Simulation summary

Calculations on lithium niobite (LiNbO<sub>2</sub>) (P6<sub>3</sub>/mmc) (+0.75% (0001) biaxial strain) with PET-MAD-S 1.6 (machine-learned potential) yield a ΔE vs. the undeformed cell of 1.500 meV/atom and a mean in-plane stress σ<sub>∥</sub> (positive = tensile) of 3.313 GPa.